Computed values

[r²SCAN+rVV10] bare TiN(100) surface, full inhibitor layer of p-toluidine (bound by toluidine → C7H8N* + ½ H2), 1.78 nm² cell, 5.6 molecules per nm²: average N-Ti bond length to the surface = 1.96 Å, average Bader partial charge of the largest surface-bound fragment of a molecule = -0.50 e, supercell dipole moment change from the uninhibited surface, positive when the positive end points to the vacuum = -0.79 e Å